At the r²SCAN level, ScAu5 (space group P4/mmm, No. 123) shows a ρ of 15.71 g/cm^3, a mean NN distance of 2.841 Å, a lattice parameter a of 3.567 Å, a lattice parameter c of 8.553 Å and a ⟨dNN⟩ (Sc site, 10-fold coordination) of 2.887 Å.
At the r²SCAN level, MgRh2In (space group Fm-3m) shows a ρ of 9.175 g/cm^3, a mean NN distance of 2.727 Å, a lattice parameter a of 6.297 Å and a ⟨dNN⟩ (In site, 8-fold coordination) of 2.727 Å.
According to r2SCAN+rVV10, PbCdS2 (space group C2/m) has a ρ of 6.940 g/cm^3, a mean NN distance of 2.794 Å, a lattice parameter a of 6.953 Å, a b-axis lattice constant of 4.016 Å, a lattice parameter c of 6.972 Å and a β angle of the conventional unit cell of 109.4 °.
According to r²SCAN, In2Al3N4Sb (space group R3m, No. 160) has a ρ of 5.109 g/cm^3, a mean NN distance of 2.044 Å, a lattice parameter a of 3.268 Å, a lattice parameter c of 51.49 Å and a ⟨dNN⟩ (N site, 4-fold coordination) of 2.027 Å.
At the r²SCAN level, ordered Mg0.25Zn0.75S0.75Te0.25 (space group P3m1, No. 156) shows a ρ of 4.094 g/cm^3, a mean NN distance of 2.401 Å, a lattice parameter a of 3.965 Å, a lattice parameter c of 13.23 Å and a ⟨dNN⟩ (Mg site, 4-fold coordination) of 2.603 Å.
At the r²SCAN level, LuScInF7 (space group Amm2) shows a ρ of 5.069 g/cm^3, a mean NN distance of 2.170 Å, a lattice parameter a of 4.178 Å, a b-axis lattice constant of 6.716 Å, a lattice parameter c of 10.92 Å and an average distance from Sc to its 7 nearest neighbors of 2.098 Å.
At the r²SCAN level, Ag2HgSiS2Te2 (space group Fmm2, No. 42) shows a ρ of 5.815 g/cm^3, a mean NN distance of 2.404 Å, a lattice parameter a of 8.584 Å, a b-axis lattice constant of 8.705 Å, a lattice parameter c of 11.68 Å and a ⟨dNN⟩ (Si site, 4-fold coordination) of 2.330 Å.
According to r²SCAN, Ga5P4Sb (space group I-4m2) has a ρ of 4.527 g/cm^3, a mean NN distance of 2.402 Å, a lattice parameter a of 3.952 Å, a lattice parameter c of 27.92 Å and a ⟨dNN⟩ (P site, 4-fold coordination) of 2.383 Å.